Calculated properties

According to rev-vdW-DF2, ZnSnO₂ [P4mm] (at 6 GPa) has a lowest zone-centre optic mode frequency (negative when imaginary) of 147.8 cm⁻¹.

At the DFT (PBEsol) level, CsSr₂AsI₂ [P6̄m2] shows a lowest zone-centre optic mode frequency (negative when imaginary) of 40.19 cm⁻¹.